Calculated properties

* a-InGaZnO4 obtained at a quenching rate of 270 K ps⁻¹, O atom (neighbours Ga at 1.83 Å (which has 4 O), In at 2.10 Å (4 O), In at 2.19 Å (4 O); 2.53 Å from the defect) at interstitial H (charge -1; as H on metal; nearest metals Ga at 1.7 Å, In at 2.0 Å, In at 2.7 Å, Ga at 3.1 Å and Ga at 3.1 Å): HSE06 ΔSCF on r2SCAN geometries (remark: not checked against measurements; a learned potential made the glass; usually not the lowest form at this charge; without the cell's charged background, about 0.2 eV higher per unit of positive charge) core-level O 1s binding-energy shift (relative to its element's mean in the defect-free film) 0.08 eV
* α-cristobalite SiO2(101) surface with 4.9 single silanol groups per nm², O atom (in a molecule with no bond to the surface; bonded to H and C; donating an H bond to O) of intact adsorbed tBuCOOH, surface coverage 0.61 nm⁻²: PBEsol ΔSCF on r2SCAN+rVV10 geometries (remark: not checked against measurements) core-level O 1s binding-energy shift (relative to O bonded to H and C in gaseous tBuCOOH) -0.51 eV